DFT results

Compound	Symmetry	Case	Theory	Remark	Result
Sr2ScNbO6	P4/mbm	-	vdW-DF2	doubtful: it includes the strain energy of another functional's geometry	formation energy per atom -3.46 eV atom⁻¹
HfNbS3Te	P3m1	ε_[1-100] = +0.75%, uniaxial	MS-B86bl	doubtful	electronic density of states near the Fermi level (within about 0.2 eV) 0.525 states/eV per atom
Li2MgTiS4	I-4	-	HSE12s	-	theoretical smallest direct gap 3.880 eV
CaSbO3	R-3	-	HSE06	-	theoretical smallest direct gap 3.155 eV; median optical transition energy E_med 7.979 eV
Eu2Pt6Si	C2/m	-	HISS	-	electronic density of states near the Fermi level (within about 0.2 eV) 0.281 states/eV per atom; spin polarisation near the Fermi level 22.02 %; largest local magnetic moment (spin contribution) 6.884 μ_B
TiCoNi2	P4/mmm	-	mBEEF	-	electronic density of states near the Fermi level (within about 0.2 eV) 0.407 states/eV per atom; Fermi velocity averaged over the Fermi surface 2.366 10⁵ m/s; spin polarisation near the Fermi level -86.98 %; largest local magnetic moment (spin contribution) 0.930 μ_B
PdO2F2	P-1	+2.4% biaxial strain in the (100) plane, other dimensions held	LDA	-	average electron effective mass 2.03 m₀
K2GeF6 (potassium fluorogermanate)	Fm-3m	-	HSE06	-	theoretical band gap Eg 8.77 eV